PbSnRh<sub>10</sub> [C2/m, no. 12]
functional: r2SCAN meta-GGA
d<sub>min</sub>(Rh–first shell): 2.643 Å
maximum first-shell Rh–neighbour separation r<sub>max</sub>: 2.833 Å